Computed values

* amorphous oxide of In and Zn in the atomic ratio 1:3, O atom (of a hydroxyl; neighbours Zn at 2.06 Å (which has 4 O), In at 2.16 Å (5 O), In at 2.30 Å (6 O); H at 1.019 Å; 1.02 Å from the defect) at interstitial H (charge +1; as a hydroxyl; nearest metals Zn at 2.3 Å, Zn at 2.4 Å, In at 2.6 Å, In at 2.8 Å and In at 2.9 Å), 1 eV broadening, energy scale calibrated to ZnO's measured peak: r2SCAN with half a core hole (remark: such values missed their lab check; a learned potential made the glass) onset energy of the oxygen K-edge NEXAFS spectrum at the 0.25 Mb level 533.10 eV, absorption-weighted mean photon energy ⟨E⟩ at the O K edge from 528 to 548 eV 539.90 eV, photon energy of the 1st of 2 absorption maxima at the oxygen K edge 536.0 eV, E<sub>peak</sub> (O K-edge XAS, 2nd of 2 peaks) 541.0 eV
* amorphous oxide of Ga and Zn in the atomic ratio 1:5, O atom (neighbours Zn at 1.97 Å (which has 3 O), Zn at 1.98 Å (4 O), Zn at 1.98 Å (3 O), Zn at 1.98 Å (4 O); 2.65 Å from the defect) at an O vacancy (charge 0; the missing O was bonded to 4 Zn; nearest metals Zn at 1.5 Å, Zn at 1.8 Å, Zn at 1.9 Å, Zn at 2.5 Å and Zn at 3.3 Å), 1 eV broadening, energy scale calibrated to ZnO's measured peak: r2SCAN with a full core hole (remark: such values missed their lab check; a learned potential made the glass) onset energy of the oxygen K-edge NEXAFS spectrum at the 0.25 Mb level 531.77 eV, absorption-weighted mean photon energy ⟨E⟩ at the O K edge from 528 to 548 eV 538.90 eV, photon energy of the 1st of 3 absorption maxima at the oxygen K edge 533.3 eV, E<sub>peak</sub> (O K-edge XAS, 2nd of 3 peaks) 538.0 eV, photon energy at the 3rd of 3 O K-edge absorption maxima 542.9 eV
* amorphous oxide of Ga and Zn in the atomic ratio 5:1, mean spectrum of 8 random O atoms, defect-free, quenched sample 7, 1 eV broadening, energy scale calibrated to ZnO's measured peak: r2SCAN with half a core hole (remark: such values missed their lab check; a learned potential made the glass) onset energy of the oxygen K-edge NEXAFS spectrum at the 0.25 Mb level 532.71 eV, absorption-weighted mean photon energy ⟨E⟩ at the O K edge from 528 to 548 eV 539.52 eV, O K-edge absorption peak energy (single peak) 538.4 eV
* amorphous oxide of In and Ga in the atomic ratio 1:2, O atom (neighbours Ga at 1.85 Å (which has 5 O), Ga at 1.94 Å (5 O), In at 2.14 Å (6 O)), defect-free, quenched sample 3, 1 eV broadening, energy scale calibrated to ZnO's measured peak: LAK with a full core hole on r2SCAN geometries (remark: such values missed their lab check; a learned potential made the glass) onset energy of the oxygen K-edge NEXAFS spectrum at the 0.25 Mb level 531.96 eV, absorption-weighted mean photon energy ⟨E⟩ at the O K edge from 528 to 548 eV 538.88 eV, photon energy of the 1st of 3 absorption maxima at the oxygen K edge 533.6 eV, E<sub>peak</sub> (O K-edge XAS, 2nd of 3 peaks) 539.5 eV, photon energy at the 3rd of 3 O K-edge absorption maxima 543.6 eV
* amorphous In-Ga-Zn-O (In:Ga:Zn = 2:1:3), O atom (neighbours Zn at 1.96 Å (which has 4 O), In at 2.09 Å (5 O), In at 2.13 Å (6 O), In at 2.40 Å (6 O)), defect-free, quenched sample 6, 1 eV broadening, energy scale calibrated to ZnO's measured peak: LAK with a full core hole on r2SCAN geometries (remark: such values missed their lab check; a learned potential made the glass) onset energy of the oxygen K-edge NEXAFS spectrum at the 0.25 Mb level 531.67 eV, absorption-weighted mean photon energy ⟨E⟩ at the O K edge from 528 to 548 eV 538.39 eV, photon energy of the 1st of 2 absorption maxima at the oxygen K edge 533.1 eV, E<sub>peak</sub> (O K-edge XAS, 2nd of 2 peaks) 536.0 eV
* amorphous In-Ga-Zn oxide (In:Ga:Zn = 1:2:1), O atom (neighbours Zn at 1.94 Å (which has 4 O), Ga at 1.98 Å (5 O), Zn at 2.08 Å (4 O), Ga at 2.15 Å (5 O); 2.52 Å from the defect) at an O vacancy (charge +2; the missing O was bonded to 1 In and 2 Zn; nearest metals Zn at 2.0 Å, In at 2.0 Å, Zn at 2.1 Å, Ga at 3.5 Å and In at 3.7 Å), 1 eV broadening, energy scale calibrated to ZnO's measured peak: r2SCAN with a full core hole (remark: such values missed their lab check; a learned potential made the glass; includes a lasting rearrangement of the glass) onset energy of the oxygen K-edge NEXAFS spectrum at the 0.25 Mb level 532.11 eV, absorption-weighted mean photon energy ⟨E⟩ at the O K edge from 528 to 548 eV 538.40 eV, photon energy of the 1st of 2 absorption maxima at the oxygen K edge 534.3 eV, E<sub>peak</sub> (O K-edge XAS, 2nd of 2 peaks) 538.0 eV
* amorphous In-Ga-Zn-O (In:Ga:Zn = 10:1:1), O atom (neighbours Ga at 1.88 Å (which has 5 O), Zn at 1.93 Å (4 O), In at 2.13 Å (5 O); 1.88 Å from the defect) at an O vacancy (charge +2; the missing O was bonded to 2 In and 1 Zn; nearest metals Zn at 2.2 Å, In at 2.3 Å, In at 2.9 Å, Ga at 3.0 Å and In at 3.6 Å), 1 eV broadening, energy scale calibrated to ZnO's measured peak: LAK with a full core hole on r2SCAN geometries (remark: such values missed their lab check; a learned potential made the glass) onset energy of the oxygen K-edge NEXAFS spectrum at the 0.25 Mb level 531.68 eV, absorption-weighted mean photon energy ⟨E⟩ at the O K edge from 528 to 548 eV 538.50 eV, photon energy of the 1st of 5 absorption maxima at the oxygen K edge 534.3 eV, E<sub>peak</sub> (O K-edge XAS, 2nd of 5 peaks) 536.8 eV, photon energy at the 3rd of 5 O K-edge absorption maxima 539.4 eV, E<sub>peak</sub> (O K-edge XAS, peak 4 of 5) 542.9 eV
* amorphous In-Ga-Zn-O (In:Ga:Zn = 1:1:4), O atom (neighbours Zn at 2.00 Å (which has 4 O), Zn at 2.02 Å (4 O), In at 2.21 Å (5 O), In at 2.34 Å (6 O)), defect-free, quenched sample 5, 1 eV broadening, energy scale calibrated to ZnO's measured peak: r2SCAN with a full core hole (remark: such values missed their lab check; a learned potential made the glass) onset energy of the oxygen K-edge NEXAFS spectrum at the 0.25 Mb level 531.64 eV, absorption-weighted mean photon energy ⟨E⟩ at the O K edge from 528 to 548 eV 538.05 eV, photon energy of the 1st of 2 absorption maxima at the oxygen K edge 533.2 eV, E<sub>peak</sub> (O K-edge XAS, 2nd of 2 peaks) 536.7 eV
* amorphous oxide of In and Zn in the atomic ratio 2:1, O atom (neighbours Zn at 2.03 Å (which has 4 O), Zn at 2.10 Å (5 O), In at 2.10 Å (5 O), In at 2.10 Å (6 O)), defect-free, quenched sample 1, 1 eV broadening, energy scale calibrated to ZnO's measured peak: LAK with a full core hole on r2SCAN geometries (remark: such values missed their lab check; a learned potential made the glass) onset energy of the oxygen K-edge NEXAFS spectrum at the 0.25 Mb level 531.19 eV, absorption-weighted mean photon energy ⟨E⟩ at the O K edge from 528 to 548 eV 538.67 eV, photon energy of the 1st of 4 absorption maxima at the oxygen K edge 533.1 eV, E<sub>peak</sub> (O K-edge XAS, 2nd of 4 peaks) 537.9 eV, photon energy at the 3rd of 4 O K-edge absorption maxima 541.2 eV, E<sub>peak</sub> (O K-edge XAS, peak 4 of 4) 544.1 eV
* amorphous InGaZnO4 (cooled at 270 K/ps), O atom (neighbours Ga at 1.83 Å (which has 4 O), Zn at 1.98 Å (4 O), In at 2.08 Å (5 O)), defect-free, quenched sample 8, rearranged to a lower form, 1 eV broadening, energy scale calibrated to ZnO's measured peak: r2SCAN with half a core hole (remark: such values missed their lab check; a learned potential made the glass) onset energy of the oxygen K-edge NEXAFS spectrum at the 0.25 Mb level 531.72 eV, absorption-weighted mean photon energy ⟨E⟩ at the O K edge from 528 to 548 eV 538.97 eV, photon energy of the 1st of 3 absorption maxima at the oxygen K edge 534.6 eV, E<sub>peak</sub> (O K-edge XAS, 2nd of 3 peaks) 539.2 eV, photon energy at the 3rd of 3 O K-edge absorption maxima 544.9 eV
* amorphous oxide of In and Ga in the atomic ratio 1:1, mean spectrum of 8 random O atoms, defect-free, quenched sample 6, 1 eV broadening, energy scale calibrated to ZnO's measured peak: r2SCAN with half a core hole (remark: such values missed their lab check; a learned potential made the glass) onset energy of the oxygen K-edge NEXAFS spectrum at the 0.25 Mb level 531.93 eV, absorption-weighted mean photon energy ⟨E⟩ at the O K edge from 528 to 548 eV 538.76 eV, O K-edge absorption peak energy (single peak) 538.5 eV
* amorphous In-Ga-Zn-O (In:Ga:Zn = 2:2:1), O atom (neighbours Zn at 1.89 Å (which has 4 O), In at 2.03 Å (5 O), In at 2.17 Å (6 O)), defect-free, quenched sample 6, 1 eV broadening, energy scale calibrated to ZnO's measured peak: r2SCAN with half a core hole (remark: such values missed their lab check; a learned potential made the glass) onset energy of the oxygen K-edge NEXAFS spectrum at the 0.25 Mb level 531.04 eV, absorption-weighted mean photon energy ⟨E⟩ at the O K edge from 528 to 548 eV 538.50 eV, photon energy of the 1st of 2 absorption maxima at the oxygen K edge 533.1 eV, E<sub>peak</sub> (O K-edge XAS, 2nd of 2 peaks) 536.5 eV
* amorphous In-Ga-Zn-O (In:Ga:Zn = 3:1:2), O atom (neighbours Zn at 1.95 Å (which has 4 O), Zn at 2.14 Å (4 O), In at 2.16 Å (5 O), In at 2.25 Å (5 O); 2.63 Å from the defect) at an O vacancy (charge 0; the missing O was bonded to 1 In and 3 Zn; nearest metals In at 1.7 Å, Zn at 2.0 Å, Zn at 2.3 Å, Zn at 2.5 Å and Zn at 3.4 Å), 1 eV broadening, energy scale calibrated to ZnO's measured peak: r2SCAN with a full core hole (remark: such values missed their lab check; a learned potential made the glass; it may ionize in a larger cell) onset energy of the oxygen K-edge NEXAFS spectrum at the 0.25 Mb level 531.03 eV, absorption-weighted mean photon energy ⟨E⟩ at the O K edge from 528 to 548 eV 538.37 eV, photon energy of the 1st of 3 absorption maxima at the oxygen K edge 533.5 eV, E<sub>peak</sub> (O K-edge XAS, 2nd of 3 peaks) 535.7 eV, photon energy at the 3rd of 3 O K-edge absorption maxima 538.8 eV
* amorphous In-Ga-Zn-O (In:Ga:Zn = 2:1:2), O atom (neighbours Zn at 1.92 Å (which has 4 O), Zn at 2.00 Å (4 O), In at 2.05 Å (6 O)), defect-free, quenched sample 7, 1 eV broadening, energy scale calibrated to ZnO's measured peak: LAK with a full core hole on r2SCAN geometries (remark: such values missed their lab check; a learned potential made the glass) onset energy of the oxygen K-edge NEXAFS spectrum at the 0.25 Mb level 530.90 eV, absorption-weighted mean photon energy ⟨E⟩ at the O K edge from 528 to 548 eV 538.60 eV, photon energy of the 1st of 4 absorption maxima at the oxygen K edge 532.8 eV, E<sub>peak</sub> (O K-edge XAS, 2nd of 4 peaks) 535.0 eV, photon energy at the 3rd of 4 O K-edge absorption maxima 539.6 eV, E<sub>peak</sub> (O K-edge XAS, peak 4 of 4) 544.1 eV
* amorphous In-Ga-Zn-O (In:Ga:Zn = 1:4:1), O atom (of a hydroxyl; neighbours Ga at 1.94 Å (which has 5 O), In at 2.09 Å (5 O); H at 0.987 Å; 0.99 Å from the defect) at interstitial H (charge +1; as a hydroxyl; nearest metals Ga at 2.4 Å, Ga at 2.6 Å, In at 2.6 Å, Ga at 2.8 Å and Ga at 2.9 Å), 1 eV broadening, energy scale calibrated to ZnO's measured peak: LAK with a full core hole on r2SCAN geometries (remark: such values missed their lab check; a learned potential made the glass; includes a lasting rearrangement of the glass) onset energy of the oxygen K-edge NEXAFS spectrum at the 0.25 Mb level 533.09 eV, absorption-weighted mean photon energy ⟨E⟩ at the O K edge from 528 to 548 eV 539.81 eV, photon energy of the 1st of 4 absorption maxima at the oxygen K edge 534.6 eV, E<sub>peak</sub> (O K-edge XAS, 2nd of 4 peaks) 537.1 eV, photon energy at the 3rd of 4 O K-edge absorption maxima 538.8 eV, E<sub>peak</sub> (O K-edge XAS, peak 4 of 4) 541.6 eV
* amorphous In-Ga-Zn oxide (In:Ga:Zn = 3:2:1), O atom (neighbours Ga at 2.01 Å (which has 5 O), In at 2.12 Å (5 O), In at 2.12 Å (5 O), Zn at 2.15 Å (5 O)), defect-free, quenched sample 1, 1 eV broadening, energy scale calibrated to ZnO's measured peak: LAK with a full core hole on r2SCAN geometries (remark: such values missed their lab check; a learned potential made the glass) onset energy of the oxygen K-edge NEXAFS spectrum at the 0.25 Mb level 531.81 eV, absorption-weighted mean photon energy ⟨E⟩ at the O K edge from 528 to 548 eV 538.50 eV, photon energy of the 1st of 3 absorption maxima at the oxygen K edge 533.8 eV, E<sub>peak</sub> (O K-edge XAS, 2nd of 3 peaks) 537.4 eV, photon energy at the 3rd of 3 O K-edge absorption maxima 539.8 eV
* amorphous In-Ga-Zn oxide (In:Ga:Zn = 4:2:3), O atom (neighbours Ga at 1.80 Å (which has 4 O), Zn at 2.08 Å (4 O), In at 2.12 Å (5 O)), defect-free, quenched sample 6, 1 eV broadening, energy scale calibrated to ZnO's measured peak: r2SCAN with half a core hole (remark: such values missed their lab check; a learned potential made the glass) onset energy of the oxygen K-edge NEXAFS spectrum at the 0.25 Mb level 531.92 eV, absorption-weighted mean photon energy ⟨E⟩ at the O K edge from 528 to 548 eV 538.58 eV, photon energy of the 1st of 3 absorption maxima at the oxygen K edge 534.7 eV, E<sub>peak</sub> (O K-edge XAS, 2nd of 3 peaks) 537.1 eV, photon energy at the 3rd of 3 O K-edge absorption maxima 543.1 eV
* amorphous Ga2O3, O atom (neighbours Ga at 1.76 Å (which has 4 O), Ga at 1.78 Å (4 O)), defect-free, quenched sample 5, 1 eV broadening, energy scale calibrated to ZnO's measured peak: r2SCAN with a full core hole (remark: such values missed their lab check; a learned potential made the glass) onset energy of the oxygen K-edge NEXAFS spectrum at the 0.25 Mb level 531.68 eV, absorption-weighted mean photon energy ⟨E⟩ at the O K edge from 528 to 548 eV 538.41 eV, photon energy of the 1st of 2 absorption maxima at the oxygen K edge 535.5 eV, E<sub>peak</sub> (O K-edge XAS, 2nd of 2 peaks) 541.9 eV
* amorphous oxide of In and Zn in the atomic ratio 1:1, O atom (neighbours Zn at 1.93 Å (which has 4 O), Zn at 2.04 Å (4 O), In at 2.21 Å (5 O), In at 2.47 Å (6 O); 2.46 Å from the defect) at an O vacancy (charge 0; the missing O was bonded to 2 In and 2 Zn; nearest metals Zn at 1.7 Å, In at 1.8 Å, In at 2.1 Å, Zn at 2.3 Å and Zn at 3.0 Å), 1 eV broadening, energy scale calibrated to ZnO's measured peak: LAK with a full core hole on r2SCAN geometries (remark: such values missed their lab check; a learned potential made the glass) onset energy of the oxygen K-edge NEXAFS spectrum at the 0.25 Mb level 531.54 eV, absorption-weighted mean photon energy ⟨E⟩ at the O K edge from 528 to 548 eV 537.93 eV, photon energy of the 1st of 2 absorption maxima at the oxygen K edge 533.0 eV, E<sub>peak</sub> (O K-edge XAS, 2nd of 2 peaks) 537.9 eV
* amorphous oxide of In and Ga in the atomic ratio 2:1, O atom (neighbours Ga at 1.90 Å (which has 5 O), In at 2.13 Å (5 O), In at 2.23 Å (6 O), In at 2.52 Å (7 O)), defect-free, quenched sample 7, 1 eV broadening, energy scale calibrated to ZnO's measured peak: LAK with a full core hole on r2SCAN geometries (remark: such values missed their lab check; a learned potential made the glass) onset energy of the oxygen K-edge NEXAFS spectrum at the 0.25 Mb level 531.60 eV, absorption-weighted mean photon energy ⟨E⟩ at the O K edge from 528 to 548 eV 538.62 eV, photon energy of the 1st of 3 absorption maxima at the oxygen K edge 533.2 eV, E<sub>peak</sub> (O K-edge XAS, 2nd of 3 peaks) 538.0 eV, photon energy at the 3rd of 3 O K-edge absorption maxima 539.7 eV
* amorphous In-Ga-Zn-O (In:Ga:Zn = 1:3:6), O atom (neighbours Ga at 1.85 Å (which has 5 O), Zn at 1.93 Å (4 O), Ga at 1.96 Å (5 O)), defect-free, quenched sample 5, 1 eV broadening, energy scale calibrated to ZnO's measured peak: r2SCAN with half a core hole (remark: such values missed their lab check; a learned potential made the glass) onset energy of the oxygen K-edge NEXAFS spectrum at the 0.25 Mb level 531.94 eV, absorption-weighted mean photon energy ⟨E⟩ at the O K edge from 528 to 548 eV 539.39 eV, photon energy of the 1st of 3 absorption maxima at the oxygen K edge 534.9 eV, E<sub>peak</sub> (O K-edge XAS, 2nd of 3 peaks) 541.9 eV, photon energy at the 3rd of 3 O K-edge absorption maxima 546.8 eV
* amorphous oxide of Ga and Zn in the atomic ratio 1:1, O atom (neighbours Ga at 1.93 Å (which has 5 O), Ga at 1.95 Å (4 O), Zn at 2.01 Å (4 O), Zn at 2.22 Å (4 O); 2.64 Å from the defect) at an O vacancy (charge 0; the missing O was bonded to 1 Ga and 3 Zn; nearest metals Zn at 1.4 Å, Zn at 1.8 Å, Zn at 2.1 Å, Ga at 2.2 Å and Ga at 3.5 Å), 1 eV broadening, energy scale calibrated to ZnO's measured peak: LAK with a full core hole on r2SCAN geometries (remark: such values missed their lab check; a learned potential made the glass) onset energy of the oxygen K-edge NEXAFS spectrum at the 0.25 Mb level 532.04 eV, absorption-weighted mean photon energy ⟨E⟩ at the O K edge from 528 to 548 eV 539.04 eV, photon energy of the 1st of 3 absorption maxima at the oxygen K edge 533.8 eV, E<sub>peak</sub> (O K-edge XAS, 2nd of 3 peaks) 539.7 eV, photon energy at the 3rd of 3 O K-edge absorption maxima 542.6 eV
* amorphous In-Ga oxide (In:Ga = 1:5), O atom (neighbours Ga at 1.87 Å (which has 5 O), Ga at 1.95 Å (6 O), Ga at 2.06 Å (6 O), Ga at 2.09 Å (5 O)), defect-free, quenched sample 2, 1 eV broadening, energy scale calibrated to ZnO's measured peak: r2SCAN with half a core hole (remark: such values missed their lab check; a learned potential made the glass) onset energy of the oxygen K-edge NEXAFS spectrum at the 0.25 Mb level 533.18 eV, absorption-weighted mean photon energy ⟨E⟩ at the O K edge from 528 to 548 eV 539.68 eV, photon energy of the 1st of 3 absorption maxima at the oxygen K edge 535.6 eV, E<sub>peak</sub> (O K-edge XAS, 2nd of 3 peaks) 538.0 eV, photon energy at the 3rd of 3 O K-edge absorption maxima 541.5 eV
* amorphous oxide of In and Zn in the atomic ratio 1:2, O atom (of a hydroxyl; neighbours Zn at 1.96 Å (which has 5 O), Zn at 2.02 Å (4 O), Zn at 2.03 Å (4 O); H at 0.968 Å; 0.97 Å from the defect) at interstitial H (charge +1; as a hydroxyl; nearest metals Zn at 2.5 Å, Zn at 2.6 Å, Zn at 2.6 Å, Zn at 2.7 Å and Zn at 2.9 Å), 1 eV broadening, energy scale calibrated to ZnO's measured peak: LAK with a full core hole on r2SCAN geometries (remark: such values missed their lab check; a learned potential made the glass) onset energy of the oxygen K-edge NEXAFS spectrum at the 0.25 Mb level 533.57 eV, absorption-weighted mean photon energy ⟨E⟩ at the O K edge from 528 to 548 eV 539.84 eV, photon energy of the 1st of 4 absorption maxima at the oxygen K edge 536.0 eV, E<sub>peak</sub> (O K-edge XAS, 2nd of 4 peaks) 538.6 eV, photon energy at the 3rd of 4 O K-edge absorption maxima 544.5 eV, E<sub>peak</sub> (O K-edge XAS, peak 4 of 4) 546.4 eV